monoclinic CdN3 [#14] was studied in vdW-DF-cx, where its computed E_gap equals 0.9 eV.
Within PET-OMat-S (machine-learned potential), PdIn4 [I41/a] is found to have a volume per atom of 25 Å³ per atom.
chalcopyrite ZnGeP2 [I-42d] (-1.5% biaxial strain in the (110) plane, other dimensions held) was studied in HSE06, where its computed smallest valence-to-conduction band gap at the same k-point equals 1.927 eV, its hole conductivity effective mass (directional harmonic mean) equals 0.248 m0, its E(ε) − E(0) equals 5.960 meV/atom and its average of the two in-plane principal stresses (tension taken as positive) equals -3.256 GPa. Measurements on unstrained ZnGeP2 (I-42d) find a hole mass of 0.5 m_e (260 to 430 K, transport). Measurements on unstrained ZnGeP2 (chalcopyrite, I-42d) find a smallest direct gap of 2.37 eV (298 K).
Within LDA, orthorhombic KNp2Te6 [#71] is found to have a density of electronic states g(E) within roughly 0.2 eV on either side of the Fermi level of 2.269 states/eV per atom, a spin polarisation near the Fermi level of 94.38 % and a largest local spin magnetic moment μ_spin of 3.326 Bohr magnetons.
Within PET-OMat-S (machine-learned potential), orthorhombic Cr2CuN [#59] (remark: without LO-TO splitting) is found to have an ω_max(Γ) of 613 cm^-1.
Within r²SCAN, rhombohedral Mn2Co4AlSn [#166] (in the unit cell of Mn2Co4AlGe) is found to have an elastic constant C13 of 141.0 GPa, an elastic constant C33 of 498.4 GPa, an elastic constant C44 of 113.8 GPa, a largest local spin magnetic moment μ_spin of 3.029 Bohr magnetons, a Voigt-Reuss-Hill Poisson ratio ν_VRH of 0.286 and a polycrystalline longitudinal sound velocity of 6.946 km/s.
Within HSE06, FeNbO3 [R-3] is found to have a largest local spin magnetic moment μ_spin of 3.653 Bohr magnetons.
tetragonal V3Fe4 [#139] (+1% (001) biaxial strain) was studied in r²SCAN (remark: doubtful), where its density of electronic states g(E) within roughly 0.2 eV on either side of the Fermi level equals 0.458 states/eV per atom, its spin polarisation near the Fermi level equals -4.61 % and its largest local spin magnetic moment μ_spin equals 2.440 Bohr magnetons.
Within PET-OMat-S (machine-learned potential), monoclinic Rb2BaSn2Se4 [#12] is found to have a volume per atom of 36 Å³ per atom.
tetragonal Pd2AuTl [#131] (at 2 GPa) was studied in r²SCAN, where its unit-cell edge length a equals 6.716 angstrom, its lattice parameter c equals 6.102 angstrom, its mass density equals 14.82 g/cm3, its average nearest-neighbor distance equals 2.817 angstrom, its shortest bond length from Au to its first coordination sphere equals 2.811 angstrom and its longest Au–neighbour distance in the first coordination sphere equals 3.358 angstrom.
Within GGA-PBEsol, trigonal ZnMoN2 [#156] is found to have a density of electronic states g(E) within roughly 0.4 eV on either side of the Fermi level of 0.485 states/eV per atom and an energy relative to the P63/mmc ordering of 429.3 meV/atom.
monoclinic Si2H2Cl4 [#14] was studied in HSE06+D3, where its unit-cell edge length a equals 7.240 angstrom, its b equals 6.737 angstrom, its lattice parameter c equals 8.545 angstrom, its mass density equals 1.654 g/cm3, its average nearest-neighbor distance equals 1.758 angstrom and its conventional unit cell angle β equals 105.5 °.
cubic LiSbF6 (lithium hexafluoroantimonate) [#225] was studied in SevenNet-l3i5 (machine-learned potential), where its volume per atom equals 16 Å³ per atom.
monoclinic Sn2MnSe3S3 [#8] was studied in PBEsol+DMFT, where its computed E_gap equals 0.4 eV.
Within LDA, rhombohedral PbIn2SnO6 [#148] is found to have a computed smallest valence-to-conduction band gap at the same k-point of 1.803 eV.
LaAlS3 [R-3c] (+3% uniaxial strain along [1-100]) was studied in MN15 (remark: doubtful: the cells may differ in a second way, such as a distortion that only some of them made, so their differences needn't come from the stated change), where its computed smallest valence-to-conduction band gap at the same k-point equals 4.129 eV.
orthorhombic Sc6FeAg2 [#38] was studied in GGA-PBEsol, where its density of electronic states g(E) within roughly 0.2 eV on either side of the Fermi level equals 1.542 states/eV per atom.
Ti4Ge2SnPb [P2/m] was studied in r²SCAN, where its avg. NN distance at the Ge site (6 neighbors) equals 2.543 angstrom.
tetragonal Pt5Sn2 [#123] (under uniaxial strain of -1% in the [110] direction) was studied in HSE06, where its computed E_gap equals 0.0 eV.
Ti8AgPdZn2 [I4/mmm] (-0.5% uniaxial strain along [001]) was studied in HISS, where its computed E_gap equals 0.0 eV.
monoclinic C8H8Br4 [#14] (+2.25% (001) biaxial strain) was studied in r²SCAN+D3(BJ) (remark: doubtful), where its electron band mass equals 2.53 m0.
cubic PdAl2 [#225] (at 4 GPa) was studied in GGA-PBEsol, where its density of electronic states g(E) within roughly 0.2 eV on either side of the Fermi level equals 0.377 states/eV per atom and its mean Fermi speed equals 10.68 10⁵ m/s.
orthorhombic Mg2AgF5 [#63] (-2% (001) biaxial strain) was studied in HISS+SOC, where its computed smallest valence-to-conduction band gap at the same k-point equals 5.280 eV, its E(ε) − E(0) equals 4.343 meV/atom and its average of the two in-plane principal stresses (tension taken as positive) equals -2.812 GPa.
cubic K2TaBr6 [#225] was studied in LAK, where its density of electronic states g(E) within roughly 0.2 eV on either side of the Fermi level equals 0.980 states/eV per atom.
tetragonal V2FeNi3 [#123] was studied in GGA-PBEsol, where its ΔE_f equals -0.1 eV per atom.
Within SevenNet-l3i5 (machine-learned potential), Y3TiN [Pm-3m] is found to have a B_0 of 83 GPa.
rhombohedral HgZn4Se4Te [#160] was studied in Stillinger-Weber (force field), where its B_0 equals 67 GPa.
Within GGA-PBEsol, a two-dimensional crystal of GeSeTe (both in-plane lattice constants changed by -1%) (remark: without LO-TO splitting) is found to have an ω_max(Γ) of 259 cm^-1.
Within MS0, triclinic Ag4In4S6TeSe [#1] (remark: doubtful: it includes the strain energy of another functional's geometry) is found to have a ΔE_f of -0.4 eV per atom.
Within TM, triclinic C12H12N2Te2 [#2] is found to have a computed E_gap of 1.5 eV.
triclinic Mg3PbZn2S6 [#1] was studied in HSE06, where its computed smallest valence-to-conduction band gap at the same k-point equals 3.134 eV.
triclinic C6Al2Cl10N2Te4 [#2] was studied in PET-MAD-S 1.6+D3(BJ) (machine-learned potential), where its volume per atom equals 25 Å³ per atom.